Calculated properties

We ran DFT-r2SCAN on Ru<sub>3</sub>LuC (#221) and found that its atomic volume is 13.8 Å3/atom.
We ran DFT-r2SCAN on SrK<sub>2</sub>Br<sub>3</sub>Cl (#26) and found that its atomic volume is 35.6 Å3/atom.
When SnTi<sub>3</sub>N<sub>2</sub> (#194) is calculated with DFT-r2SCAN, the atomic volume is 12.6 Å3/atom.
When Zr<sub>6</sub>Rb<sub>4</sub>SbTe<sub>11</sub> (#6) is calculated with DFT-r2SCAN, the atomic volume is 35.8 Å3/atom.